Within r²SCAN, a neutral carbon monovacancy (next to 3 Hf and 3 Ti) in HfTi4Al2C3 (No. 166) (40-atom cell) is found to have a density of electronic states g(E) within roughly 0.4 eV on either side of the Fermi level of 0.370 states/eV per atom.

Within GGA-PBEsol, ScCuB (No. 63) is found to have a density of electronic states g(E) within roughly 0.4 eV on either side of the Fermi level of 0.386 states/eV per atom.

FeCo6Ge (No. 187) was studied in r2SCAN+rVV10, where its density of electronic states g(E) within roughly 0.4 eV on either side of the Fermi level equals 0.956 states/eV per atom, its spin polarization ratio near the Fermi energy equals -67.99 % and its maximum site-projected spin moment equals 2.923 μB.

Within r²SCAN, CuAgHfP2 (Cm) is found to have a density of electronic states g(E) within roughly 0.4 eV on either side of the Fermi level of 0.113 states/eV per atom and an energy relative to the composition-weighted average of Cu2HfP2 and Ag2HfP2 in their P-3m1 forms of 32.58 meV/atom.

A neutral aluminum monovacancy (site 3 of 3) in TiRh6Al5 (No. 65) (36-atom cell) was studied in rev-vdW-DF2, where its density of electronic states g(E) within roughly 0.4 eV on either side of the Fermi level equals 0.331 states/eV per atom.

Within GGA-PBEsol, a selenium atom occupying a boron lattice site in FeB-type titanium monoboride (1 in 16) is found to have a density of electronic states g(E) within roughly 0.4 eV on either side of the Fermi level of 0.495 states/eV per atom.

CmCd3O4 (No. 221) was studied in LDA+U+SOC (remark: doubtful), where its density of electronic states g(E) within roughly 0.4 eV on either side of the Fermi level equals 0.127 states/eV per atom.

Within HSE06, a nitrogen atom occupying an oxygen lattice site in a sheet of OsTlOCl4 (1 in 4) is found to have a density of electronic states g(E) within roughly 0.4 eV on either side of the Fermi level of 0.322 states/eV per atom.

Within MS-PBEl, D022 Pd3In (remark: doubtful: the average over energy may be far from the value at the Fermi level itself, and can even change the other way) is found to have a density of electronic states g(E) within roughly 0.4 eV on either side of the Fermi level of 0.628 states/eV per atom.

Within r²SCAN, Co5Pt6Ni (Immm) is found to have a density of electronic states g(E) within roughly 0.4 eV on either side of the Fermi level of 0.837 states/eV per atom, a spin polarization ratio near the Fermi energy of -62.58 % and a maximum site-projected spin moment of 2.227 μB.

Within r2SCAN+SOC, a neutral copper monovacancy in BaPt3Cu2 (No. 191) (36-atom cell) is found to have a density of electronic states g(E) within roughly 0.4 eV on either side of the Fermi level of 0.539 states/eV per atom.

Zn substituting for Ga in LaRu2Ga3 (P6/mmm) (1 in 18) was studied in r²SCAN, where its density of electronic states g(E) within roughly 0.4 eV on either side of the Fermi level equals 0.755 states/eV per atom.